Simulation summary

4H-silicon carbide, vacant Si site, 4H polytype, charge -2, spin 1, on the quasi-cubic site of Si, about Cs symmetry, nucleus: C with 3 Si at 1.83 Å, with the most spin / r2SCAN on HSE06 geometries (remark: not fully relaxed) / net spin on the atom (in its Voronoi cell) 0.589 electrons
silicon, vacancy, charge -1, spin 1/2, about C2v symmetry, nucleus: Si with 4 Si at 2.35 to 2.36 Å, 3.99 Å from the atom with the most spin, mean of 4 alike / PBEsol on HSE06 geometries (remark: not the lowest state that a search found; the ground state is unsure) / net spin on the atom (in its Voronoi cell) 0.017 electrons